Simulation summary

Compound	Case	Method	Remark	Binding energy of the Mo 3d5/2 photoemission line (zero at the Fermi level, calibrated using one measured line) [eV]	EB(Mo 3d5/2) − EB(substrate Mo 3d5/2) [eV]	Mo 3d5/2 initial-state shift vs. the substrate line [eV]	Final-state contribution to the Mo 3d5/2 core-level shift relative to the substrate peak [eV]
bare Mo(110)	surface Mo atom (bonded to H and 10 Mo, and to C of the adsorbate; level with the adsorbate-free surface's top heavy atom; one of 2 alike) beside reacted SiMe3F (split into C2H6FSi (on Mo) and CH3 (on Mo)), coverage 0.89 per nm²	r²SCAN ΔSCF on r²SCAN+rVV10 geometries	its lab check passed, but had no case like this; other products may be lower	227.75	-0.15	-0.03	-0.12